Crystal  Space group  Case  Method  Remark  Result
melilite-type Ca2ZnGe2O7  -  -  DD-r²SCANH with spin-orbit coupling  -  excess of the least direct gap over the band gap by DD-r2SCANH 0.00 eV
Hf36CoSi17C18  Amm2  -  r²SCAN  the magnetic order is undecided  net moment 0.00 μB/atom
LaAgSi2(150) slab  Cmcm  -  r²SCAN  -  surface energy 1.04 J/m2
ordered AgGa0.75Al0.25S2O8  C2/m  -  r²SCANh  -  energy of formation -1.53 eV/atom
GaMo4Se4S4  F-43m  -  r²SCAN  the magnetic order is undecided  largest atomic moment 0.18 μB; magnetisation 0.05 T; lead of parallel spins over the best other order 1 meV per magnetic atom
KAgCO3  Ibca  -  r²SCAN  -  energy of formation -1.43 eV/atom
Zr3OsO(010) slab  Cmcm  -  r²SCAN  -  surface energy 1.46 J/m2
CeNi2Ga  Pnma  -  r²SCAN+rVV10  -  net moment 0.00 μB/atom
Ta2N(301) slab  P42/mnm  -  r²SCAN  -  surface energy 2.77 J/m2
Cd7ZnTe8  F-43m  Li on Zn's site  the study of a defect (r²SCAN+rVV10, against HSE06's band edges)  -  defect's formation energy in mid-gap, under the growth that favours it 0.00 eV; defect's formation energy in mid-gap on its cheapest site, under the growth that favours it 0.00 eV
KVOF4  P21/c  -  G0W0@r²SCAN  -  calculated least direct gap by G0W0 with spin-orbit coupling 7.30 eV; calculated excess of the least direct gap over the band gap by G0W0 with spin-orbit coupling 0.00 eV
K4BaTa6Si4O26  Amm2  -  r²SCAN  -  bulk modulus 119 GPa
Y24Al7WO48  P1  -  r²SCAN  the magnetic order is undecided  largest atomic moment 0.86 μB; magnetisation 0.03 T
KVMoO6(101) slab  Pnma  -  r²SCAN  -  ionization energy 6.78 eV
Cs2Sr3Cl8  C2/m  interstitial Se  r²SCAN+rVV10  -  binding energy of one added Se atom -1.45 eV; volume that one added Se atom takes up 8.3 Å³; change of the cell's net moment with one Se atom added 0.00 μB
double perovskite Ba2ScTaO6  -  -  HSE06 with spin-orbit coupling where it matters, at 300 K  -  density-of-states mass of the electrons in HSE06 1.16 mₑ